Computed values

rev-vdW-DF2 gives the reaction IrCl(CO)3* → Ir(CO)3* + Cl* on Al/Ir-terminated IrAl(110) precovered with 7.8 H per nm² (1.02 nm² cell) a d(Ir–Cl) at the transition state for the bond being cleaved of 3.87 Å, a rigid-slab imaginary frequency at the first-order saddle point, given as a positive number of 50 cm-1, a net adsorbate charge at the transition state from Bader analysis of -1.26 e and a ZPVE correction to the forward barrier height of -0.01 eV.